Computed values

When the etch step *Ga + *NH2 + HF(g) + H2O(g) → *Ga-F + H2O(g) + NH3(g) (HF turning NH2 into NH3, with H2O as the proton's relay) on (0001) surface of GaN with three quarters of the topmost gallium atoms capped by NH₂ and the remainder by NH₃ (cell area 1.05 nm²) is calculated with transition-state theory on ωB97M-V//r²SCAN+rVV10 (remark: not checked against measurements; the polar slab has an unscreened field), the common logarithm of the elementary-step rate constant in s⁻¹ at 25 °C, referenced to an intermediate is -10.6, the common logarithm of the elementary-step rate constant in s⁻¹ at 250 °C, referenced to an intermediate is -0.2 and the common logarithm of the elementary-step rate constant in s⁻¹ at 600 °C, referenced to an intermediate is 5.3. When the aqueous oxidation of the Si-Ge bond of SiH2-Ge on an edge of a ten-atom cage cut from silicon and capped with H, as on a (100) face, with Si elsewhere (a cluster model of SiGe) by peracetic acid (concerted oxidation with 3 additional explicit waters, etchant concentration 1 mol L⁻¹) is calculated with ωB97M-V/C-PCM//B3LYP-D4 (remark: this method missed its lab check; a structure keeps a stray imaginary mode), the Gibbs energy of the transition state relative to the separated reactants (Ge-O forms, Si-O forms, Si-Ge breaks, O-O breaks and H transfer, 25 °C) is 134.2 kJ/mol. We ran rev-vdW-DF2 on an ordered monolayer of the carboxylic acid C9H18O2 (R-COOH → RCOO* + ½ H2, R = octyl) on bare WC(0001), ending in W (remark: this kind of calculation missed its lab check; at one density or more, a carboxylate has bent over, and binds through its carbon too) and found that its optimal packing density among 3.9, 4.55 and 5.47 (lowest energy per molecule) is 5.47 molecules/nm². When the etch step (*Si)SiF3 + Cl(g) → *Si• + SiClF3(g) (Cl• breaking the last Si-Si back bond; once the site has reacted with 2 F2) on Si(100)-(2×1), with one F on each dimer atom (1.18 nm² cell) is calculated with HSE06-D3(BJ)//r²SCAN+rVV10 with a CCSD(T) cluster correction (remark: not checked against measurements; its electronic state is in doubt), the E_des of the gaseous product is 0.41 eV. We ran RPBE//rev-vdW-DF2 on the reaction Al(C2H5)I* → Al(C2H5)* + I* on Al/Cu-terminated η2-CuAl(001) (axes b < c < a) (remark: the saddle has no imaginary mode on a rigid slab) and found that its barrier height from the adsorbed reactant to the transition state is 0.23 eV. We ran PBEsol on HSE06 geometries on Zn on Al's site next to interstitial H in alpha-Al2O3 [R-3c] (charge -1, spin 1/2, about C3 symmetry, nucleus: Al with 6 O at 1.85 to 1.98 Å, 3.68 Å from the atom with the most spin, mean of 3 alike) (remark: this charge is never the stable one) and found that its ²⁷Al C_Q is 1.96 MHz and its ∫(ρ↑ − ρ↓) dV over the atom's Voronoi cell is 0.003 electrons. When a Ga atom (bonded to 5 O; 2.40 Å from the defect) at interstitial H (charge +1; as a hydroxyl; nearest metals Ga at 2.4 Å, Zn at 2.4 Å, Zn at 2.6 Å, In at 2.6 Å and In at 2.7 Å) in amorphous indium gallium zinc oxide with an atomic ratio of In:Ga:Zn = 3:2:1 is calculated with r2SCAN meta-GGA (remark: not checked against measurements; a learned potential made the glass; without the cell's charged background, about 0.2 eV higher per unit of positive charge; with the core hole its sign may differ), the Ga 1s binding energy shift without final-state effects, relative to the Ga average in the defect-free film is 0.13 eV and the Ga 1s binding energy shift without final-state effects, relative to the same atom in the absence of the defect is 0.12 eV. We ran rev-vdW-DF2 on W(CO)3 adsorbed on W(110) (remark: this method missed its lab check) and found that its E_form using solid W and CH₄, H₂O and H₂ gases as references is 2.56 eV. We ran r2SCAN meta-GGA on a Zn atom (bonded to 4 O; 3.45 Å from the defect) at interstitial H (charge -1; as a hydroxyl; nearest metals Zn at 2.3 Å, Zn at 2.4 Å, Zn at 2.5 Å, Zn at 2.5 Å and Zn at 2.5 Å) in amorphous indium-zinc oxide (1:3 In:Zn) (remark: not checked against measurements; a learned potential made the glass; it may ionize in a larger cell; metals trap two of the electrons, and in HSE06 such forms are almost never as stable as charge +1; without the cell's charged background, about 0.2 eV higher per unit of positive charge; with the core hole its sign may differ) and found that its Zn 1s binding energy shift without final-state effects, relative to the Zn average in the defect-free film is -0.12 eV and its Zn 1s binding energy shift without final-state effects, relative to the same atom in the absence of the defect is 0.06 eV. We ran HSE06 hybrid DFT on the Al–Y complex (Al_Hf–Y_Hf) in HfZrO₄ [Pc, #7] (polar orthorhombic phase, Hf and Zr in alternate (001) planes, charge -1, spin 1/2, about C1 symmetry, nucleus: Y with 7 O at 2.14 to 2.56 Å, part of the defect, 2.56 Å from the atom with the most spin) (remark: this charge is never the stable one; the isotropic part lacks core polarization) and found that its smallest-magnitude principal value of the ⁸⁹Y hyperfine tensor is 0.85 MHz, its intermediate-magnitude principal value of the ⁸⁹Y hyperfine tensor is 0.89 MHz and its ⁸⁹Y HFC principal value (largest in magnitude) is -1.97 MHz. When Te-doped AlP (F-43m, 3.8×10²⁰ cm⁻³, 1.56% of P sites substituted) (neutral dopants arranged periodically, fixed undoped r2SCAN cell, without spin-orbit interaction) is calculated with HSE06 on r²SCAN geometries (remark: this method missed its lab check), the optical effective mass m*_opt from rigidly filling the undoped host's conduction band with as many electrons is 0.375 m₀ and the unscreened plasmon energy of the undoped host at matched electron density in the rigid-band approximation (RBA) is 1.18 eV. When the reaction Zr(dmae)3* + F* → Zr vacancy + ZrF(dmae)3(g) (dmae = 2-dimethylaminoethoxide) at a top Zr atom (originally bonded to 6 F) on β-phase ZrF₄(100) (cell area 1.54 nm²) is calculated with rev-vdW-DF2//r²SCAN+rVV10 (remark: not checked against measurements; a state may be metastable), the desorption energy of the volatile etch product is 3.10 eV. When the reaction Ru(Me-amd)2(CO)2* → Ru(CH3NC(CH3)NCH2)(Me-amd)(CO)2* + H* on Ru(0001) precovered with 4.4 C2H5 per nm² (1.59 nm² cell, Me-amd: N,N'-dimethylacetamidinate) is calculated with rev-vdW-DF2 (remark: this method missed its lab check on clean surfaces' barriers; the layer rearranges into a higher form than its reference, and a lower one may exist; the search may have missed a lower arrangement of the layer), the barrier height from the adsorbed reactant to the transition state is 0.49 eV and the transition-state energy referenced to the vapor-phase reactant is -1.43 eV. We ran ωB97M-V/SMD//B3LYP-D4 on the aqueous SiF₃-NHBH₂ + HF₂⁻ reaction (Si–N cleavage, SiBN cluster model) (plus 3 explicit H2O, etchant conc. 1 M, proceeding associatively) (remark: this method missed its lab check; in ωB97M-V/SMD it lies below a neighboring minimum, so is no barrier from that side) and found that its relative free energy of the second transition structure (H transfer) at 25 °C, with the sum of the isolated reactants set to zero is 27.5 kJ mol⁻¹ and its Gibbs energy of the third transition state relative to the separated reactants (Si-O forms and Si-N breaks, 25 °C) is 17.6 kJ/mol. We ran r²SCAN+rVV10 on the ligand transfer O* + GeF4 → O-GeF3* + F*, which hands F to a top Mg atom (originally bonded to 5 O) on pristine MgO(100) surface (cell area 1.41 nm²) (remark: the saddle may be that of another motion) and found that its q_TS(Mg) of the reacting atom (Bader) is 1.76 e, its q_TS(O) of the reacting atom (Bader) is -1.47 e, its q_TS(Ge) of the reacting atom (Bader) is 2.61 e and its q_TS(F) of the reacting atom (Bader) is -0.92 e. We ran ωB97X-D3(BJ) on the transition state of the gas-phase abstraction Ru(cod)(CO)3 + CH3 → Ru(cyclo[CH2CH2CHCHCH2CHCHCH])(CO)3 + CH4 (doublet path; cod: 1,5-cyclooctadiene) and found that its bond-breaking C···H distance is 1.27 Å, its Mayer bond order (MBO) of the C–H bond being broken is 0.57, its length of the forming C–H bond is 1.45 Å and its Mayer bond order (MBO) of the C–H bond being formed is 0.47. When a Ni-for-La substitution (Ni_La) in hexagonal La₂O₃ [P3̄m1, #164] (spin-polarized, total moment 1 μB at charge state -2 and 0 μB at charge state -3) is calculated with HSE06 hybrid DFT (remark: it has rearranged away from the named sites; a lower electronic state was found; the host also self-traps holes; such energies were too low in their lab check), the vertical luminescence energy for valence-band hole capture, initial defect charge -3 is 3.25 eV. When a freestanding (101)-oriented tetragonal ZrO₂ (P42/nmc) thin film with a thickness of 6 cation layers (indexed on a 3.6 × 3.6 × 5.2 Å cell, with 2 H2O taken up on each face, doped with 1 La for Zr and 1 interstitial H per 45 Å² cell, dopants in the second cation layer) is calculated with PBEsol on r²SCAN+rVV10 geometries (remark: the same calculation in r2SCAN+rVV10 missed its lab check), the dopant segregation energy (mid-film reference, negative when segregation is favored) is -0.600 eV per La. When the reaction SiH3CH3* → CH3* + SiH3* on Si-terminated MnP-type RhSi(011) (axes b < a < c) precovered with 4.4 PF3 per nm² (1.58 nm² cell) is calculated with harmonic transition-state theory on RPBE//rev-vdW-DF2 (remark: only an estimate, as no saddle converged), the 300 °C reverse rate constant per site at unit coverages, log10(k/s⁻¹) is -5.0 and the log10 of the probability of reaction per impinging gas molecule at 300 °C, provided the layer does not block it is -30.7. We ran r²SCAN with semicore states on an O atom (bonded to 2 Ga and 1 Zn at 1.83 to 1.95 Å) in amorphous gallium-zinc oxide (1:5 Ga:Zn) (quenched, defect-free, sample ID 3) (remark: such values missed their lab check; a learned potential made the glass) and found that its ¹⁷O C_Q is 4.27 MHz. When TiCl₄* dissociation to TiCl₃* and Cl* on CH₃-precovered (8.8 nm⁻²), Si-terminated C54-TiSi₂(111) (A = 1.36 nm²) is calculated with harmonic transition-state theory on r²SCAN+rVV10//rev-vdW-DF2 (remark: the same calculation in rev-vdW-DF2 missed its lab check on clean surfaces' barriers; the surface itself rearranges; may include a further rebuilding of the surface; may be too fast, as any rise to the separated fragments isn't counted), the log10 of the probability of reaction per impinging gas molecule at 300 °C, provided the layer does not block it is -11.2. When the reaction Cu(CF3C(O)CC(CF3)O)(cod)* → Cu(cod)* + CF3C(O)CC(CF3)O* on Al-terminated θ-CuAl2(001) (cod: 1,5-cyclooctadiene) is calculated with RPBE//rev-vdW-DF2, the barrier height from the adsorbed reactant to the transition state is 0.06 eV. When Si₃Ge (P-4m2) doped with zinc to 7.5×10²⁰ cm⁻³ (6.25% of the germanium sites) (non-SOC calculation, ordered alloy host at its undoped r2SCAN lattice constants, periodic neutral impurity array) is calculated with TASK on r²SCAN geometries (remark: not checked against measurements), the E_V − E_F (undoped host with the same number of holes in jellium) is 0.477 eV. When the etch step (*Ge)Ge(OH)3 + HF(g) → *GeH + GeF(OH)3(g) (HF breaking the last Ge-Ge back bond) on (111) surface of germanium with every outermost atom terminated by a single hydrogen atom (in-plane cell area of 1.25 nm²) is calculated with r²SCAN+rVV10, the Ge-F distance at the transition state (a bond that the reaction forms) is 2.10 Å, the Ge-H distance at the transition state (a bond that the reaction forms) is 1.76 Å, the fluorine–hydrogen separation in the transition state for the bond that breaks is 1.36 Å, the TS bond distance of the Ge–Ge bond cleaved in the reaction is 2.80 Å and the lower limit of the transition-state imaginary vibrational frequency is 843 cm⁻¹.